Simulation summary

| Formula | Space group | Case | Method | Calculated E_gap [eV] |
|---|---|---|---|---|
| NiAu2 | I4/mmm | (110) surface, 8.0 Å film | DFT (LDA) | 0.00 |
| scandium(III) telluride | R-3c | - | DFT (LDA) | 0.28 |
| (110)-oriented BiInMgSn surface | P4mm | film thickness 14.6 Å | hybrid DFT (HSE06) | 0.00 |
| Fe2Ga10HfTa | I4/mmm | - | DFT (r2SCAN) | 0.00 |
| As2Rh2Sr | P21/c | - | DFT-PBEsol | 0.00 |
| germanium carbide | P2/m | nanosheet, thickness 1 layer | DFT (LDA) | 0.00 |
| CdInSbS | R3m | (11-20) surface, 8.8 Å film | HSEsol | 1.76 |
| As4HgIn4Se | R3m | - | HISS | 0.56 |
| (001)-oriented Ge2Hf2Ni surface | C2/m | film thickness 8.5 Å | hybrid DFT (HSE06) | 0.00 |
| (100)-oriented Au2GdSi2 surface | I4/mmm | film thickness 4.2 Å | hybrid DFT (HSE06) | 0.00 |
| Ca6OSn2 | P-3m1 | - | DFT (LDA) | 0.00 |
| (100)-oriented AlIrO4 surface | Cmmm | film thickness 6.2 Å | hybrid DFT (HSE06) | 0.00 |
| MgZrNi2 | - | (110) film, about 9 Å thick, with In for the outermost Mg | TASK | 0.00 |
| (100)-oriented Ru5Ta2V surface | Pbam | film thickness 13.3 Å | optB88-vdW | 0.00 |
| Br6Li2Pd | P-31m | nanosheet, 4-layer | HSE06+D3 | 2.21 |
| Ge3O4 | Pbam | - | DFT (r2SCAN) | 1.89 |
| (11-20)-oriented AlAs2B surface | R3m | film thickness 7.3 Å | r²SCAN+D3(BJ) | 1.02 |
| (010)-oriented InY8Zn2 surface | C2/m | film thickness 7.7 Å | DFT-PBEsol | 0.00 |
| (010)-oriented GeO8SiSn2 surface | Imm2 | film thickness 9.7 Å | DFT (r2SCAN) | 1.49 |
| (010)-oriented CsKO4Pt2 surface | Amm2 | film thickness 7.6 Å | hybrid DFT (HSE06) | 0.00 |
| (10-10)-oriented Al3MnSi2Zr3 surface | P-62m | film thickness 5.7 Å | DFT (r2SCAN) | 0.00 |
| Pb3SSeTe | P21/m | - | hybrid DFT (HSE06) | 1.42 |
| (010)-oriented AlN6Sc2Y3 surface | C2/m | film thickness 14.7 Å | DFT (LDA) | 0.19 |
| CoAg7 | Fmmm | - | HSE12s | 0.00 |